Calculated properties

## WNbVSi6 [P2]
SevenNet-l3i5 (machine-learned potential) results
volume: 13.8 Å³/atom